{"formula": "Li2Ba2Cd", "sg": "Immm", "xc": "r2SCAN meta-GGA", "volume [Å³/atom]": 36}